Calculated properties

* Sc3O (space group P63/mcm): DFT (PBEsol) elastic constant C44 55.27 GPa, Poisson's ratio (Voigt–Reuss–Hill average) 0.235, aggregate compressional wave velocity V_P 6.720 km s⁻¹, v_t (polycrystal) 3.956 km s⁻¹, θ_D from the mean sound velocity 500.8 K
* In2O3 (space group Pbcn), +1.5% uniaxial strain along [010], other dimensions held: DFT (PBEsol) E_strain 2.393 meV/atom, tension-positive uniaxial stress 4.104 GPa
* TiLi2MgSe4 (space group I-4): DFT (PBEsol) mean electronic dielectric constant ε_∞ 5.519, static refractive index n(0) averaged over directions 2.349, birefringence n_∥ − n_⊥ relative to the optic axis 0.044
* ScAgSe2 (space group I-42d): HSE06 hybrid DFT atomic volume 28.0 Å3/atom
* B2NP (space group P-4m2), +1% biaxial strain in the (001) plane: GFN1-xTB (tight binding) E_strain 2.597 meV/atom, average in-plane normal stress (+ tensile, − compressive) 4.614 GPa
* TaNb2HfN4 (space group P3m1): HSE06 hybrid DFT near-Fermi-level density of states (DOS, window half-width ≈ 0.2 eV) 0.152 states/eV per atom
* BaRhAu2 (space group R-3m), on the lattice of BaRhCu2: BEEF-vdW near-Fermi-level density of states (DOS, window half-width ≈ 0.2 eV) 0.708 states/eV per atom, mean Fermi speed 3.773 10⁵ m/s
* SrSbO2Cl (space group Cmcm): GAM average electron effective mass 0.79 m_0
* RbGaBr3 (space group C2/m): DFT-LDA atomic volume 33.0 Å3/atom
* AlZnSr4 (space group P4/mmm): PET-OMat-S (machine-learned potential) (remark: without LO-TO splitting) highest phonon wavenumber at q = 0 (without LO–TO splitting) 169 cm-1
* Sn2Pt2S4Te3Se (space group Cm): rVV10 aggregate compressional wave velocity V_P 3.088 km s⁻¹, v_t (polycrystal) 1.730 km s⁻¹, θ_D from the mean sound velocity 194.9 K
* Al4PAs2Sb (space group R3m): DFT (PBEsol) (remark: doubtful) static ε_r 12.0
* K2BaTa2O7 (space group I4/mmm), at 4 GPa: AM05 theoretical smallest valence-to-conduction band gap at the same k-point 2.456 eV
* HgW3 (space group Pm-3n): HSE06 hybrid DFT theoretical bandgap 0.00 eV
* In2MoTi3 (space group P4/mmm): r2SCAN meta-GGA formation energy per atom -0.28 eV atom⁻¹
* InScCu2S3Te (space group P1): vdW-DF3-opt2 orientationally averaged effective hole mass (harmonic average) 0.354 m_0
* Al2Co (space group Fm-3m): vdW-DF-C09 (remark: without LO-TO splitting) highest phonon wavenumber at q = 0 (without LO–TO splitting) 334 cm-1
* Y2La2O4TeSe (space group Amm2), +2% biaxial strain in the (001) plane: r2SCAN meta-GGA (remark: without LO-TO splitting) highest phonon wavenumber at q = 0 (without LO–TO splitting) 555 cm-1
* Ti3S2O4 (space group C2/m): vdW-DF2 atomic volume 16.4 Å3/atom
* MgAl2Se4 (space group I-42m), -1.5% biaxial strain in the (001) plane: r2SCAN meta-GGA atomic volume 24.9 Å3/atom
* Sn3NiRe2 (space group Cmmm): optPBE-vdW near-Fermi-level density of states (DOS, window half-width ≈ 0.4 eV) 0.588 states/eV per atom
* SnCdS2 (space group Amm2), on the lattice of PbSnS2: r2SCAN+rVV10 theoretical bandgap 0.00 eV
* Nb (space group Fddd), +1.5% biaxial strain in the (010) plane: DFT-LDA near-Fermi-level density of states (DOS, window half-width ≈ 0.2 eV) 1.070 states/eV per atom, mean Fermi speed 5.707 10⁵ m/s, average in-plane normal stress (+ tensile, − compressive) 2.720 GPa
* BiCdS2Br (space group C2/m): DFT-LDA formation energy per atom -0.72 eV atom⁻¹
* BaV2O6 (space group C2/m): DFT (PBEsol) (remark: without LO-TO splitting) highest phonon wavenumber at q = 0 (without LO–TO splitting) 994 cm-1
* AgPdLaCa (space group Amm2): DFT (PBEsol) lowest q = 0 optical phonon frequency ν_opt (minus sign if imaginary) 79.75 cm-1, λ 0.324, average distance an electron travels between collisions at 300 K 6.288 nm
* Be2LiKAs2 (space group P-3m1): r2SCAN+D3(BJ) (remark: doubtful: it includes the strain energy of another functional's geometry) formation energy per atom -0.54 eV atom⁻¹
* Hg4ZnMgSe4Te2 (space group Cm), at 4 GPa: DFT (PBEsol) a-axis lattice constant 7.343 Å, b-axis lattice constant 12.69 Å, c-axis lattice parameter 6.959 Å, calculated density 7.492 g/cm^3, mean nearest-neighbor separation 2.517 Å
* PtScMg (space group P21/m): r2SCAN meta-GGA atomic volume 18.6 Å3/atom
* Ta3WZr2 (space group R-3m): r2SCAN meta-GGA near-Fermi-level density of states (DOS, window half-width ≈ 0.2 eV) 1.428 states/eV per atom, Drude plasma energy ħω_p averaged over directions 3.845 eV, unscreened plasma energy in the basal plane 3.792 eV, c-axis unscreened plasma energy 3.949 eV, ρ × λ (directional average) 9.894 10⁻¹⁶ Ω m², ab-plane ρ × λ 10.37 10⁻¹⁶ Ω m²
* HfMgK2Te4 (space group I-42m): vdW-DF2 lowest q = 0 optical phonon frequency ν_opt (minus sign if imaginary) 49.82 cm-1
* VNbCSn (space group P-3m1): r2SCAN meta-GGA near-Fermi-level density of states (DOS, window half-width ≈ 0.2 eV) 0.528 states/eV per atom